Calculations on Ni on Ti's site in anatase TiO2 (I41/amd) (charge +2, spin 1, about C2 symmetry, nucleus: O with 1 Ni at 1.84 Å and 2 Ti at 2.16 to 2.37 Å, with the most spin, mean of 2 alike) with PBEsol on HSE06 geometries (remark: a lower, rearranged state exists) yield a ¹⁷O isotropic hyperfine coupling constant of -14.2 MHz, an anisotropic ¹⁷O hyperfine coupling constant b (A∥ = a + 2b) of -49.7 MHz, a ¹⁷O quadrupolar coupling constant CQ of -7.39 MHz and a spin density integrated over the atom's Voronoi cell of 0.697 electrons. Calculations on Rh on In's site in bixbyite In2O3 (Ia-3) (charge +1, spin 1/2, on the In site with 6 O at a mean 2.18 Å, about Ci symmetry, nucleus: O with 1 Rh at 2.00 Å and 3 In at 2.21 to 2.28 Å, 2.0 Å from the atom with the most spin, mean of 2 alike) with DFT-HSE06 yield a ¹⁷O isotropic hyperfine coupling constant of -2.00 MHz, an anisotropic ¹⁷O hyperfine coupling constant b (A∥ = a + 2b) of -6.99 MHz, a ¹⁷O quadrupolar coupling constant CQ of -4.54 MHz, an EFG asymmetry parameter η of 0.64, a spin density integrated over the atom's Voronoi cell of 0.034 electrons and an atomic p spin population ρp (PAW sphere) of 0.022 electrons.